Task: estimate the HSEsol result for ReSTe (F-43m).
Answer: calculated minimum direct energy gap 1.123 eV

Task: estimate the r2SCAN+rVV10 result for CHN5O3 (Cc) (-2.4% uniaxial strain parallel to [001]).
Answer: calculated minimum direct energy gap 3.468 eV